| formula | space group | functional | remark | formation energy referenced to the C2/c phases of RbNaTiO3 and RbAgTiO3 [meV atom⁻¹] |
|---|---|---|---|---|
| Rb2NaAgTi2O6 | No. 5 | HSE03 | doubtful: it includes the strain energy of another functional's geometry | 0.175 |